Simulation summary

oxygen-modified germanium (100) (starting surface: clean, p(2×2) asymmetric dimers, amount added: 0.8 atoms/nm²), recoil ejection of O from the surface, outermost O atom with 2 O-Ge bonds to the surface, 7.036 eV recoil along the outward surface normal, 1.28 nm² cell, 0 K, single trajectory by r2SCAN molecular dynamics -> peak restoring force on O 4.36 eV/Å, O rise at F_max 1.15 Å, θ_exit (from the surface normal, as the O comes clear) 25 °, in-plane E_k of the O recoil as it escapes the surface 0.11 eV, E_k(slab) when the O gets clear of the surface 0.70 eV, greatest atomic displacement in the substrate at the instant the recoiling O escapes 0.65 Å